C dangling bond (backed by three Si, a C adatom on the hollow site) near the interface of SiO2 on the polar faces of 4H-SiC (model 4), 0.4 Å inside the amorphous SiO₂ layer from interface 1, which it forms with the Si face ((0001)) of 4H-SiC by HSE06 (remark: one site in one model; this method missed its lab check) => vertical transition level for charge +1 to 0 above the VBM of 4H-SiC 0.68 eV, lattice relaxation energy following the vertical +1 → 0 transition 0.51 eV, vertical transition level for charge 0 to +1 above the VBM of 4H-SiC -0.23 eV, lattice relaxation energy following the vertical 0 → +1 transition 0.40 eV, mass-weighted distortion ΔQ (+1/0) 1.1 amu^½ Å